Computed values

tetragonal IrNiSnTi in I-4m2; HISS; min. optical phonon freq. at Γ (imag. as negative) 127.3 cm^-1
tetragonal NiTi4Zn in P4/mmm; vdW-DF3-opt2; density of states within about 0.2 eV of the Fermi energy 0.837 states/eV per atom